Computed values

Calculations on Li2ClBr (P3m1, #156) (-1% biaxial strain in the (0001) plane) with revPBE+D3(BJ) yield an energy relative to the unstrained cell of 0.562 meV/atom and a mean in-plane stress, positive in tension of -0.380 GPa.

Calculations on SnSi5 (P21/m, #11) (+2% biaxial strain in the (001) plane, other dimensions held) with LDA yield an energy relative to the unstrained cell of 10.50 meV/atom and a mean in-plane stress, positive in tension of 3.750 GPa.

Calculations on rutile FeF2 (P42/mnm) (-0.5% uniaxial strain along [001]) with SevenNet-0 (machine-learned potential) yield an energy relative to the unstrained cell of 0.071 meV/atom and a uniaxial stress, positive in tension of -0.355 GPa.

Calculations on Ge2Si (P3m1, #156) (-2% uniaxial strain along [11-20]) with r2SCAN yield an energy relative to the unstrained cell of 4.650 meV/atom and a uniaxial stress, positive in tension of -3.304 GPa.

With r2SCAN, we obtain for Ti2PbSrO6 (P4/mmm, #123) (+2.4% biaxial strain in the (001) plane) an energy relative to the unstrained cell of 14.86 meV/atom and a mean in-plane stress, positive in tension of 7.861 GPa.

With PET-OMat-S (machine-learned potential), we obtain for Hf2GeSiO8 (Pm, #6) (+4.5% shear strain between [001] and [010]) an energy relative to the unstrained cell of 7.966 meV/atom and a shear stress of 5.215 GPa.

Calculations on Bi3TeSe2 (P-3m1, #164) (+3% biaxial strain in the (0001) plane) with PBE+D3(BJ) yield an energy relative to the unstrained cell of 11.30 meV/atom and a mean in-plane stress, positive in tension of 1.998 GPa.

Calculations on Al2GaIn3Sb6 (P-4m2, #115) (+2% biaxial strain in the (001) plane, other dimensions held) with MACE-MPA-0 (machine-learned potential) yield an energy relative to the unstrained cell of 7.739 meV/atom and a mean in-plane stress, positive in tension of 1.807 GPa.